- Pd-Mn compound PdMn₇ in No. 225: r²SCAN (remark: doubtful; without LO-TO splitting) highest phonon wavenumber at q = 0 (without LO–TO splitting) 289 cm^-1
- Ga₃AlPAs₃ in No. 25: r²SCAN (remark: without LO-TO splitting) highest phonon wavenumber at q = 0 (without LO–TO splitting) 418 cm^-1
- Bi₂Se₂IBr in No. 6: HSE06+D3 (remark: without LO-TO splitting) highest phonon wavenumber at q = 0 (without LO–TO splitting) 184 cm^-1
- ilmenite-type zinc metastannate, uniaxial strain ∥ [0001]: +1.2%: HSE06 (remark: without LO-TO splitting) highest phonon wavenumber at q = 0 (without LO–TO splitting) 642 cm^-1
- PbGe in C2/m, at 2 GPa: PET-MAD-S 1.6 (machine-learned potential) (remark: without LO-TO splitting) highest phonon wavenumber at q = 0 (without LO–TO splitting) 260 cm^-1
- perovskite lanthanum lutetium oxide, uniaxial strain ∥ [100]: -1%: r²SCAN (remark: without LO-TO splitting) highest phonon wavenumber at q = 0 (without LO–TO splitting) 640 cm^-1
- V-Cr compound V₄Cr in No. 166, under +1.5% shear between [112̄0] and [0001]: PBEsol (remark: without LO-TO splitting) highest phonon wavenumber at q = 0 (without LO–TO splitting) 281 cm^-1
- Cd3SnS2Se2 in Cmmm: PET-MAD-S 1.6 (machine-learned potential) (remark: without LO-TO splitting) highest phonon wavenumber at q = 0 (without LO–TO splitting) 216 cm^-1
- magnesium gallium nitride (Mg₃GaN₃) in No. 123: r²SCAN (remark: without LO-TO splitting) highest phonon wavenumber at q = 0 (without LO–TO splitting) 824 cm^-1
- strontium gold phosphide (Sr₂AuP) in No. 160: PBEsol (remark: without LO-TO splitting) highest phonon wavenumber at q = 0 (without LO–TO splitting) 220 cm^-1
- Rb₄SeTe in No. 166, ε_biax = -3.6% in the (112̄0) plane: r²SCAN (remark: without LO-TO splitting) highest phonon wavenumber at q = 0 (without LO–TO splitting) 116 cm^-1
- Pd5SnSe2 in I4/mmm: rVV10 (remark: without LO-TO splitting) highest phonon wavenumber at q = 0 (without LO–TO splitting) 205 cm^-1